Simulation summary

According to r2SCAN+rVV10//rev-vdW-DF2, CH2C(ads) → CHC(ads) + H(ads) on Al-terminated θ-phase CuAl2(001) (remark: not checked against measurements; the surface itself rearranges) has a reaction energy relative to isolated adsorbed species, without coadsorbate interactions of 1.06 eV.
According to RPBE//r2SCAN+rVV10, the reaction BuSH → C4H9S* + H* (by C-H scission; BuSH = butanethiol) on bare Pt(111) surface (A = 1.07 nm² per cell) (remark: not checked against measurements; its electronic state is in doubt) has a reaction energy with the products still adsorbed and the surface annealed, referenced to the separated reactants of 0.07 eV.
According to rev-vdW-DF2//r2SCAN+rVV10, the reaction [C5H13O2Si]* + Mo(cht)(CO)3 → [C5H13O2Si]Mo(cht)(CO)2* + CO (Mo(cht)(CO)3 = tricarbonyl(cycloheptatriene)molybdenum) at a full inhibitor layer of trimethoxy(propyl)silane (bound by Si(nPr)(OMe)3 + H* → SiC5H13O2* + CH4O; 2.8 per nm²), less one molecule per cell, on amorphous SiO2 with 4.1 OH per nm² (1.45 nm² cell) (remark: not checked against measurements; one patch of a glass that a learned potential made; the slab has a lower form) has a reaction energy to the adsorbed products, relative to the separated reactants of 0.82 eV and an energy of the separated products relative to the separated reactants of 0.94 eV.
According to rev-vdW-DF2//r2SCAN+rVV10, the reaction HfCp2Cl2 → Hf(C5H5)Cl2* + C5H5* (with further changes of bonds; HfCp2Cl2 = dichlorobis(cyclopentadienyl)hafnium) on clean C54-TiSi2(001) surface (A = 1.57 nm² per cell) (remark: not checked against measurements; other bonds change too; the slab has a lower form) has a reaction energy to the adsorbed products, relative to the separated reactants of -3.00 eV.
At the r2SCAN+rVV10 level, the reaction Si-N + NH3 → Si-NH2 + H-N of one molecule with one Si-N bond in SiN:H (amorphous, H content 20 at.%, model Si44N62H26) (scission of a representative 1.72 Å bond, with 4 N around the attacked silicon and 3 Si around the leaving nitrogen, whose other bonds lie 123° and 147° from it) (remark: this method missed its lab check on reaction energies; the glass is a bond-switching model; other bonds change too; the attacked bond doesn't fully break) shows a product-state energy with the free molecule plus empty glass as the zero of energy (negative = more stable) of 2.93 eV.
At the RPBE//rev-vdW-DF2 level, the reaction Mo((CH3)3CN)2* → Mo(CH3C(CH2)(CH3)N)((CH3)3CN)* + H* on Si-terminated Mo3Si(110) (remark: this method puts whole depositions too far uphill) shows a reaction energy relative to isolated adsorbed species, without coadsorbate interactions of 0.77 eV.
At the optB88-vdW//r2SCAN+rVV10 level, the reaction O-H* + MoCl5 → O-MoCl4* + HCl at a full inhibitor layer of 3-hexyne (bound by hexyne + H* → C6H11*; 2.7 per nm²) on amorphous TiO2 with 4.1 OH per nm² (1.46 nm² cell) (remark: not checked against measurements; one patch of a glass that a learned potential made) shows an energy of the separated products relative to the separated reactants of -1.05 eV.
At the r2SCAN+rVV10//rev-vdW-DF2 level, the reaction Co(acac)* + O* → Co(CH3C(O)CHC(CH2)O)* + OH* on Co(0001) (acac: acetylacetonate) (remark: this method puts whole depositions too far uphill) shows a reaction energy relative to isolated adsorbed species, without coadsorbate interactions of -0.35 eV.
At the r2SCAN+rVV10 level, the reaction O-H* + SiMe2(NMe2)2 → O-SiMe2(NMe2)* + HNMe2 (SiMe2(NMe2)2 = bis(dimethylamino)dimethylsilane) on OH-terminated amorphous Ta2O5 (4.7 OH nm⁻²) (A = 1.27 nm² per cell) (remark: not checked against measurements; one patch of a glass that a learned potential made; the slab has a lower form) shows a reaction energy to the adsorbed products, relative to the separated reactants of -2.01 eV, an energy of the separated products relative to the separated reactants of -1.26 eV, a ΔE_rxn (separated reactants → separated products, surface annealed) of -1.68 eV and a product desorption energy of 0.75 eV.
According to rev-vdW-DF2, the reaction CHOH* → COH* + H* on Ni(111) (remark: not checked against measurements) has a reaction energy relative to isolated adsorbed species, without coadsorbate interactions of -0.74 eV.
At the RPBE//rev-vdW-DF2 level, the reaction MoH2Cp2* + H* → MoH2(Cp)* + CpH* on Si-terminated tetragonal MoSi2(112) (remark: this method puts whole depositions too far uphill) shows a reaction energy relative to isolated adsorbed species, without coadsorbate interactions of -1.35 eV.
According to optB88-vdW//rev-vdW-DF2, splitting of CH2C(O)CHN(CH2)CH2O* into co-products CH2NCHC(CH2)O* and HCHO* on the (111) face of copper (remark: not checked against measurements) has a reaction energy relative to isolated adsorbed species, without coadsorbate interactions of 0.73 eV.
At the r2SCAN+rVV10//rev-vdW-DF2 level, the reaction of adsorbed HF with adsorbed O to form adsorbed OH and adsorbed F on rhodium (111) (remark: not checked against measurements; the slab's lower magnetic state isn't used) shows a reaction energy relative to isolated adsorbed species, without coadsorbate interactions of -0.18 eV.
At the optB88-vdW//rev-vdW-DF2 level, the reaction Al(C2H5)Br2* → Al(C2H5)Br* + Br* on Al/Sc-terminated Al3Sc(111) (remark: this method puts whole depositions too far uphill) shows a reaction energy relative to isolated adsorbed species, without coadsorbate interactions of -0.08 eV.
At the rev-vdW-DF2 level, cyclo[CH(SiCl)CHCHCHCH]* → cyclo[CH(Si)CHCHCHCH]* + Cl* on Si-terminated RhSi(011) (MnP type, b < a < c) (remark: not checked against measurements) shows a reaction energy relative to isolated adsorbed species, without coadsorbate interactions of 0.20 eV.
According to r2SCAN+rVV10, the reaction [C4H9S]* + MoCl5 → Cl* + [C4H9S]MoCl4 at a full inhibitor layer of butanethiol (bound by BuSH → C4H9S* + ½ H2; 5.7 per nm²), less one molecule per cell, on bare Ru(0001) surface (A = 1.57 nm² per cell) (remark: not checked against measurements; the separated products may be too high) has an energy of the separated products relative to the separated reactants of 0.71 eV.